{"compound": "LaSTe3Tl2Y", "space_group": "Pm", "method": "DFT-PBEsol", "longitudinal wave velocity of the polycrystalline aggregate [km s⁻¹]": 2.833, "transverse wave speed cT in a polycrystalline solid [km s⁻¹]": 1.656, "Debye temperature ΘD from the average sound velocity [K]": 170.6}
{"compound": "Al3InP4", "space_group": "Cm", "method": "DFT-r2SCAN", "longitudinal wave velocity of the polycrystalline aggregate [km s⁻¹]": 6.894, "transverse wave speed cT in a polycrystalline solid [km s⁻¹]": 3.862, "Debye temperature ΘD from the average sound velocity [K]": 458.9}
{"compound": "Ca2AuP (calcium gold phosphide)", "space_group": "Fm-3m", "method": "PET-MAD-S 1.6 (machine-learned potential)", "longitudinal wave velocity of the polycrystalline aggregate [km s⁻¹]": 4.078, "transverse wave speed cT in a polycrystalline solid [km s⁻¹]": 2.323, "Debye temperature ΘD from the average sound velocity [K]": 272.1}
{"compound": "AsLi2Ni4P3", "space_group": "Amm2", "method": "DFT-PBEsol", "longitudinal wave velocity of the polycrystalline aggregate [km s⁻¹]": 5.718, "transverse wave speed cT in a polycrystalline solid [km s⁻¹]": 2.634, "Debye temperature ΘD from the average sound velocity [K]": 373.9}
{"compound": "AlAsGa2SSe2", "space_group": "Cm", "method": "DFT-PBEsol", "longitudinal wave velocity of the polycrystalline aggregate [km s⁻¹]": 4.070, "transverse wave speed cT in a polycrystalline solid [km s⁻¹]": 2.391, "Debye temperature ΘD from the average sound velocity [K]": 275.2}
{"compound": "Mg6NPAs2", "space_group": "Fm-3m", "method": "GAM", "longitudinal wave velocity of the polycrystalline aggregate [km s⁻¹]": 6.128, "transverse wave speed cT in a polycrystalline solid [km s⁻¹]": 3.580, "Debye temperature ΘD from the average sound velocity [K]": 446.6}
{"compound": "Ag4Zn2Si2Se5S3", "space_group": "P1", "method": "DFT-r2SCAN", "longitudinal wave velocity of the polycrystalline aggregate [km s⁻¹]": 4.096, "transverse wave speed cT in a polycrystalline solid [km s⁻¹]": 1.929, "Debye temperature ΘD from the average sound velocity [K]": 227.7}
{"compound": "Al2As5BGaIn", "space_group": "Cm", "method": "PET-MAD-S 1.6 (machine-learned potential)", "longitudinal wave velocity of the polycrystalline aggregate [km s⁻¹]": 5.230, "transverse wave speed cT in a polycrystalline solid [km s⁻¹]": 3.061, "Debye temperature ΘD from the average sound velocity [K]": 362.0}
{"compound": "LiScNiSi", "space_group": "F-43m", "method": "PET-OMat-S (machine-learned potential)", "longitudinal wave velocity of the polycrystalline aggregate [km s⁻¹]": 7.055, "transverse wave speed cT in a polycrystalline solid [km s⁻¹]": 4.178, "Debye temperature ΘD from the average sound velocity [K]": 582.3}
{"compound": "Nb6IrPt", "space_group": "Pm-3", "method": "DFT-HSE06", "longitudinal wave velocity of the polycrystalline aggregate [km s⁻¹]": 5.720, "transverse wave speed cT in a polycrystalline solid [km s⁻¹]": 3.050, "Debye temperature ΘD from the average sound velocity [K]": 394.9}
{"compound": "CsK2Na2H5", "space_group": "C2/m", "method": "DFT-PBEsol", "longitudinal wave velocity of the polycrystalline aggregate [km s⁻¹]": 3.273, "transverse wave speed cT in a polycrystalline solid [km s⁻¹]": 1.928, "Debye temperature ΘD from the average sound velocity [K]": 230.1}
{"compound": "Hf-Fe compound HfFe5", "space_group": "Cmmm", "method": "DFT-PBEsol", "longitudinal wave velocity of the polycrystalline aggregate [km s⁻¹]": 5.330, "transverse wave speed cT in a polycrystalline solid [km s⁻¹]": 2.687, "Debye temperature ΘD from the average sound velocity [K]": 388.7}
{"compound": "Cd2GaNaS2Se2", "space_group": "Fmm2", "method": "DFT-PBEsol", "longitudinal wave velocity of the polycrystalline aggregate [km s⁻¹]": 3.774, "transverse wave speed cT in a polycrystalline solid [km s⁻¹]": 1.762, "Debye temperature ΘD from the average sound velocity [K]": 200.8}
{"compound": "La-Pt-Pd compound La2PtPd", "space_group": "Fm-3m", "method": "PET-OMAD-S (machine-learned potential)", "longitudinal wave velocity of the polycrystalline aggregate [km s⁻¹]": 3.045, "transverse wave speed cT in a polycrystalline solid [km s⁻¹]": 0.947, "Debye temperature ΘD from the average sound velocity [K]": 111.8}
{"compound": "Ca-Pd-Li compound Ca2Pd2Li", "space_group": "Immm", "method": "DFT-PBEsol", "longitudinal wave velocity of the polycrystalline aggregate [km s⁻¹]": 4.284, "transverse wave speed cT in a polycrystalline solid [km s⁻¹]": 2.271, "Debye temperature ΘD from the average sound velocity [K]": 274.6}
{"compound": "Sr2Au4ZnAgAl4", "space_group": "C2/m", "method": "DFT-PBEsol", "longitudinal wave velocity of the polycrystalline aggregate [km s⁻¹]": 3.819, "transverse wave speed cT in a polycrystalline solid [km s⁻¹]": 2.058, "Debye temperature ΘD from the average sound velocity [K]": 249.9}
{"compound": "Cr-Sn compound CrSn4", "space_group": "Im-3m", "method": "MACE-MPA-0 (machine-learned potential)", "longitudinal wave velocity of the polycrystalline aggregate [km s⁻¹]": 3.551, "transverse wave speed cT in a polycrystalline solid [km s⁻¹]": 2.066, "Debye temperature ΘD from the average sound velocity [K]": 233.1}
{"compound": "Cu2Ga2SSe3", "space_group": "C2", "method": "HSEsol", "longitudinal wave velocity of the polycrystalline aggregate [km s⁻¹]": 4.764, "transverse wave speed cT in a polycrystalline solid [km s⁻¹]": 2.526, "Debye temperature ΘD from the average sound velocity [K]": 306.7}
{"compound": "Ti-Cu compound Ti3Cu", "space_group": "Pm-3n", "method": "PET-MAD-S 1.6 (machine-learned potential)", "longitudinal wave velocity of the polycrystalline aggregate [km s⁻¹]": 5.953, "transverse wave speed cT in a polycrystalline solid [km s⁻¹]": 3.232, "Debye temperature ΘD from the average sound velocity [K]": 431.8}
{"compound": "Al4Bi3Sb", "space_group": "P-43m", "method": "AM05", "longitudinal wave velocity of the polycrystalline aggregate [km s⁻¹]": 3.728, "transverse wave speed cT in a polycrystalline solid [km s⁻¹]": 2.117, "Debye temperature ΘD from the average sound velocity [K]": 220.9}
{"compound": "AuCuGeLa2SnZn4", "space_group": "Amm2", "method": "DFT-PBEsol", "longitudinal wave velocity of the polycrystalline aggregate [km s⁻¹]": 4.031, "transverse wave speed cT in a polycrystalline solid [km s⁻¹]": 2.073, "Debye temperature ΘD from the average sound velocity [K]": 255.5}
{"compound": "Pt-In-Zn compound Pt2InZn", "space_group": "Pmmm", "method": "DFT-PBEsol", "longitudinal wave velocity of the polycrystalline aggregate [km s⁻¹]": 4.082, "transverse wave speed cT in a polycrystalline solid [km s⁻¹]": 1.828, "Debye temperature ΘD from the average sound velocity [K]": 245.4}
{"compound": "CGe2Si3Sn2", "space_group": "Amm2", "method": "DFT-PBEsol", "longitudinal wave velocity of the polycrystalline aggregate [km s⁻¹]": 5.427, "transverse wave speed cT in a polycrystalline solid [km s⁻¹]": 3.127, "Debye temperature ΘD from the average sound velocity [K]": 372.9}
{"compound": "Au4In7Sb", "space_group": "P-43m", "method": "PET-OMAD-S (machine-learned potential)", "longitudinal wave velocity of the polycrystalline aggregate [km s⁻¹]": 2.950, "transverse wave speed cT in a polycrystalline solid [km s⁻¹]": 1.137, "Debye temperature ΘD from the average sound velocity [K]": 133.9}